compound	system	functional	remark	shift of the vacuum level by the adsorbate (relative to the adsorbate-free surface) [eV]
bare α-Al$_{2}$O$_{3}$ (0001) substrate	adsorbed product of the step SiH3* → SiH2* + H* (earlier: SiH3(NiPr2) dissociates at its bond to NiPr2), coverage 0.73 per nm²	r2SCAN on r2SCAN+rVV10 geometries	the product may have lower forms	0.28
pristine β-Si$_{3}$N$_{4}$(0001)	reacted BF3 (split into BF2 (on N and Si) and F (on Si)), coverage 0.67 per nm²	r2SCAN on r2SCAN+rVV10 geometries	the surface is metastable, as it has a lower form; other products may be lower	0.01
(0001)-oriented AlN with three-quarters of a monolayer of fluorine atoms, referenced to the topmost aluminum layer	intact adsorbed GaMe3, coverage 1.00 per nm²	r2SCAN on r2SCAN+rVV10 geometries	the slab has an unscreened polarization field; at best metastable, as a reacted form is lower; a bond of the surface opens	0.13
ZnO(10$\bar{1}$0) (wurtzite), fluorinated, 11.9 F per square nanometre	intact adsorbed HfCl4, coverage 0.75 per nm²	r2SCAN on r2SCAN+rVV10 geometries	the surface is metastable, as it has a lower form; at best metastable, as a reacted form is lower; a bond of the surface opens	-0.11